Calculated properties

Within r²SCAN+rVV10, layered hexagonal (held flat) ZnO with Ca on 25% of the cation sites (clamped to the wurtzite phase's (0001) plane at +2% biaxial strain, one quasi-random Zn36Ca12O48 cell) (remark: not checked against measurements) is found to have a film energy relative to the wurtzite-type film of 90.6 meV per formula unit.
layered hexagonal (held flat) AlN with Mg on 8.33% of the cation sites and Zr on 8.33% of the cation sites (clamped to the wurtzite phase's (0001) plane at -1% biaxial strain, one quasi-random Al40Mg4Zr4N48 cell) was studied in PBEsol (remark: not checked against measurements), where its film energy relative to the wurtzite-type film equals 358.4 meV per formula unit.